Calculated properties

Task: estimate the r2SCAN result for an As_Ga center in α-gallia in R-3c (uncharged).
Answer: distance from As to O (the 3 nearest O) 2.06 Å, stretching force constant between As and O (the 3 nearest O) 1.4 eV/Å², distance from As to O (the 4th to 6th nearest O) 2.17 Å and stretching force constant between As and O (the 4th to 6th nearest O) 0.4 eV/Å²